Computed values

r²SCAN shifted to the HSE06 gap run on ZnMoO4 [P-1] finished: refractive index at 589 nm at 27° to the c axis = 2.01, refractive index n at 55° from [010] (λ = 589 nm) = 2.02, refractive index n at 36° from [010] (λ = 589 nm) = 2.04